DFT results

Cs2SnBrClI4 (I4mm), +3% biaxial strain in the (001) plane | r2SCAN meta-GGA | m$_{e}$* 0.39 m₀